First-principles data

Calculations on C_ad on free-standing ML 2H-MoTe$_{2}$ with HSE (remark: the same atoms are lower as another defect; may be a broken-symmetry spin state; such sites, shapes and spins missed their lab check) yield a net spin magnetic moment (q = -1) of 1 μ_B and a net spin magnetic moment (q = -2) of 0.0 μ_B.
With transition-state theory on rev-vdW-DF2//r2SCAN+rVV10, we obtain for the reaction O-[C2H6ClSi]* + MoO2Cl2 → O-MoOCl2(O[C2H6ClSi])* at a full inhibitor layer of dichlorodimethylsilane (bound by SiMe2Cl2 + H* → SiC2H6Cl* + HCl; 3.6 per nm²), less one molecule per cell, on a-Al$_{2}$O$_{3}$ with a surface OH coverage of 7.2 per nm² (1.11 nm² supercell, gas pressure 10 Pa) (remark: not checked against measurements; one patch of a glass that a learned potential made; the slab has a lower form; with estimated vibrations) an Arrhenius activation energy of the surface reaction starting from the adsorbed state at 400 °C of 0.88 eV, a lg(k/s⁻¹) for the reaction starting from the adsorbed state, 400 °C of 4.8, a log10 of the backward rate constant (s⁻¹) at 400 °C of 3.5 and a log10 of the site-normalized forward reaction rate in s⁻¹ at 400 °C, treating the reaction as irreversible of -4.5.
With r2SCAN+rVV10, we obtain for the reaction [C4H7O]* + Ru(EtCp)(dmpd) → dmpd* + [C4H7O]Ru(EtCp)* (Ru(EtCp)(dmpd) = (2,4-dimethylpentadienyl)(ethylcyclopentadienyl)ruthenium) at a full inhibitor layer of butanal (bound by butanal → C4H7O* + ½ H2; 3.8 per nm²) on bare ruthenium(0001) (lateral cell area: 1.57 nm²) (remark: not checked against measurements; from a constrained structure, not a true saddle) an apparent barrier (transition state vs. separated reactants) of 4.67 eV and an energy barrier with respect to the adsorbed state of 5.40 eV.
Calculations on an O atom (bonded to 3 In and 1 Zn; 3.89 Å from the defect) at an O vacancy holding one H (charge +1; as H on metal; the missing O was bonded to 3 In and 1 Zn; nearest metals In at 2.1 Å, In at 2.3 Å, Zn at 2.4 Å, In at 2.7 Å and Zn at 3.1 Å) in a-InGaZnO (In:Ga:Zn = 4:2:3) with r²SCAN (remark: not checked against measurements; a learned potential made the glass; without the cell's charged background, about 0.2 eV higher per unit of positive charge; with the core hole its sign may differ) yield an initial-state O 1s core-level binding energy shift relative to the O average in the defect-free film of 0.24 eV and a change in the atom's initial-state O 1s binding energy on introducing the defect of 0.16 eV.
With r2SCAN-D4/SMD//B3LYP-D4 with no outer waters, we obtain for [MoO$_{4}$]²⁻(aq) + C$_{2}$H$_{4}$O$_{2}$(aq) ⇌ [MoO$_{3}$(C$_{2}$H$_{3}$O$_{2}$)(OH)]²⁻(aq) (ligand, in any protonation state: acetate) (remark: not checked against measurements, and ωB97M-V/SMD's mean absolute error on binding constants is 8.1 log units) a decimal logarithm of the equilibrium constant K at 25 °C of -2.3.
With r²SCAN, we obtain for InP [No. 216] (tensile loading in the [221] direction, uniaxial stress state) a tensile stress (true) at 15% extension of 11.2 GPa, a tensile stress (true) at 17.5% extension of 11.9 GPa, a tensile stress (true) at 20% extension of 12.2 GPa and a tensile stress (true) at 22.5% extension of 11.8 GPa.
Calculations on the gas-phase dissociative electron attachment e⁻ + BH2(NHMe) → BH(NHMe) + H⁻ with CCSD(T)//ωB97X-D3(BJ) (remark: not checked against measurements) yield a thermodynamic threshold (T = 0 K) of 3.80 eV.
With r²SCAN, we obtain for the point defect Ti$_{\mathrm{Si}}$ in β-Si$_{3}$N$_{4}$ (electrically neutral) a Ti displacement from the ideal lattice site of 0.08 Å.